First-principles data

[r2SCAN+rVV10] Ga3Sn5 (Pmmm) (remark: doubtful): density of states within about 0.2 eV of the Fermi level = 0.423 states/eV per atom
[r2SCAN] CoGeLa (P4/nmm, #129), biaxially strained by -2.25% in the (001) plane (remark: doubtful: it relaxed to a cell whose proportions differ from the given one's by over 8%): density of states within about 0.2 eV of the Fermi level = 0.814 states/eV per atom, spin polarisation near the Fermi level = -21.48 %, largest spin moment on one atom = 1.058 μB, energy relative to the unstrained cell = 5.169 meV/atom, mean in-plane stress, positive in tension = -0.771 GPa
[PBEsol] BaSrZn2Sn2 (P-3m1), -0.8% biaxial strain in the (0001) plane: density of states within about 0.2 eV of the Fermi level = 0.269 states/eV per atom, energy relative to the unstrained cell = 1.137 meV/atom, mean in-plane stress, positive in tension = -0.652 GPa
[BEEF-vdW] Mo₃Nb₂Ti (Cmmm, #65), biaxially strained by +1.5% in the (010) plane: density of states within about 0.2 eV of the Fermi level = 1.075 states/eV per atom, energy relative to the unstrained cell = 4.039 meV/atom, mean in-plane stress, positive in tension = 2.992 GPa
[LDA] AuBi₃In₃ (Fmm2, #42), same cell size and shape as CuIn₃Bi₃: density of states within about 0.2 eV of the Fermi level = 0.430 states/eV per atom
[AM05] Ca₃GaIn₂Mg₃ (P-62m, #189) (remark: doubtful): density of states within about 0.2 eV of the Fermi level = 0.520 states/eV per atom
[r2SCAN] AuMg₄NiRh₂ (R-3m, #166): density of states within about 0.2 eV of the Fermi level = 0.195 states/eV per atom
[TASK] La₂PdSb₂ (P6₃/mmc, #194), pressure: 1.5 GPa: density of states within about 0.2 eV of the Fermi level = 0.111 states/eV per atom
[MS2] D019 Ir₃W (P6₃/mmc, #194), biaxially strained by -1.6% in the (11-20) plane: density of states within about 0.2 eV of the Fermi level = 0.518 states/eV per atom
[r2SCAN] Zr5In2N3 (R-3m): density of states within about 0.2 eV of the Fermi level = 0.417 states/eV per atom
[r2SCAN+D3(BJ)] S₄Sn₃Te₂ (P3m1, #156): density of states within about 0.2 eV of the Fermi level = 0.224 states/eV per atom
[HSE06] ScPtCuGa (F-43m): density of states within about 0.2 eV of the Fermi level = 0.388 states/eV per atom, mean Fermi velocity = 7.300 10⁵ m/s
[PBEsol] FeMnNi₃ (Cmcm, #63), pressure: 10 GPa (remark: doubtful: it relaxed to a cell whose proportions differ from the given one's by over 8%): density of states within about 0.2 eV of the Fermi level = 1.080 states/eV per atom, spin polarisation near the Fermi level = -3.98 %, largest spin moment on one atom = 2.493 μB
[LDA] Pd₂Ta₅ (I4/mmm, #139): density of states within about 0.2 eV of the Fermi level = 0.832 states/eV per atom
[LDA] Sr2RhAl (R3m): density of states within about 0.2 eV of the Fermi level = 0.693 states/eV per atom, mean Fermi velocity = 3.824 10⁵ m/s, shear modulus (Hill average) = 5.61 GPa, Young's modulus (Hill average) = 15.94 GPa, elastic constant C11 = 64.84 GPa, elastic constant C12 = 48.63 GPa
[r2SCAN] CrRu₃ (Pm-3m, #221), uniaxial strain ε = +2.4% along [001]: density of states within about 0.2 eV of the Fermi level = 1.030 states/eV per atom, mean Fermi velocity = 4.499 10⁵ m/s, energy relative to the unstrained cell = 6.506 meV/atom, uniaxial stress, positive in tension = 6.327 GPa
[LDA] AuP₂Sn₄ (C2/m, #12): density of states within about 0.2 eV of the Fermi level = 0.317 states/eV per atom
[PBEsol] PdSi₂Zr₂ (Immm, #71): density of states within about 0.2 eV of the Fermi level = 0.625 states/eV per atom, energy relative to the C2/m structure = 8.88 meV/atom
[HISS] AgHgNi₂Sc₄ (R-3m, #166): density of states within about 0.2 eV of the Fermi level = 0.475 states/eV per atom
[r2SCAN] CmPt2 (Fd-3m), +0.5% uniaxial strain along [111]: density of states within about 0.2 eV of the Fermi level = 0.392 states/eV per atom, spin polarisation near the Fermi level = 21.46 %, largest spin moment on one atom = 6.588 μB
[LDA] AgAl₂Cu₂Ni₃ (Pmmm, #47), same cell size and shape as Pt₃AgCu₂Al₂: density of states within about 0.2 eV of the Fermi level = 0.466 states/eV per atom
[PBEsol] HfPd₈ (I4/mmm, #139), uniaxial strain ε = +1% along [001]: density of states within about 0.2 eV of the Fermi level = 0.958 states/eV per atom, energy relative to the unstrained cell = 0.634 meV/atom, uniaxial stress, positive in tension = 1.133 GPa
[r2SCAN] orthorhombic BCr, sheared by +4.5% between the [001] and [100] axes: density of states within about 0.2 eV of the Fermi level = 0.604 states/eV per atom, mean Fermi velocity = 3.613 10⁵ m/s, energy relative to the unstrained cell = 15.50 meV/atom, shear stress = 13.44 GPa
[HISS+SOC] AuBiSr (R3m, #160): density of states within about 0.2 eV of the Fermi level = 0.073 states/eV per atom
[PBEsol] AuHg₃Sr₂ (Imm2, #44): density of states within about 0.2 eV of the Fermi level = 0.627 states/eV per atom
[PBEsol] MoNb₃Ru₂ (P4/mmm, #123) (remark: doubtful): density of states within about 0.2 eV of the Fermi level = 0.773 states/eV per atom
[vdW-DF2] CoGa₄Sc₅ (P4/mmm, #123), biaxially strained by -3% in the (001) plane: density of states within about 0.2 eV of the Fermi level = 0.493 states/eV per atom, spin polarisation near the Fermi level = -1.09 %, largest spin moment on one atom = 0.768 μB
[MS-PBEl] V3Rh2Pt (P4/mmm): density of states within about 0.2 eV of the Fermi level = 0.951 states/eV per atom
[rVV10] HfTe₄Ti (P2/m, #10): density of states within about 0.2 eV of the Fermi level = 0.384 states/eV per atom, energy relative to the P2/c structure = 0.530 meV/atom
[HSE06] CuNb₂Sb₃ (P-4m2, #115): density of states within about 0.2 eV of the Fermi level = 0.446 states/eV per atom
[AM05] NaCl-type GaSb: density of states within about 0.2 eV of the Fermi level = 0.548 states/eV per atom, mean Fermi velocity = 11.76 10⁵ m/s
[EV93] InMn₂Rh₃ (P4/mmm, #123): density of states within about 0.2 eV of the Fermi level = 0.640 states/eV per atom, spin polarisation near the Fermi level = 71.35 %, largest spin moment on one atom = 3.537 μB